Computed values

Task: estimate the r²SCAN+rVV10 result for a Cl atom (bonded to 3 Ru of the surface; one of 2 alike) of reacted Si(nPr)Cl3 (split into C3H7ClSi (on O and Ru) and 2 × Cl (on Ru)) on Ru(0001), with a quarter layer of O in hcp hollows (2×2) (coverage 0.99 per nm²) (remark: other products may be lower).
Answer: length of the shortest bond from chlorine to surface ruthenium 2.46 Å, longest adsorbate–surface Cl–Ru bond 2.54 Å and height above the topmost non-hydrogen atom of the adsorbate-free surface 0.8 Å